Simulation summary

Calculations on a Ga dangling bond (backed by two As and one O) with Zn in place of the Ga near the interface of Al2O3 on cation-terminated In0.5Ga0.5As(001) (depth 0.4 Å in In0.5Ga0.5As from interface 1, upper cation-terminated In0.5Ga0.5As(001)/Al2O3 interface) with DFT-HSE06 (remark: one site in one model; a hybrid's energy for a metal is a doubtful reference; not checked against measurements) yield a passivation reaction energy (negative if exothermic) exchanging atoms with hcp Zn and α-Ga (Fermi level at mid-gap of In0.5Ga0.5As) of -0.24 eV.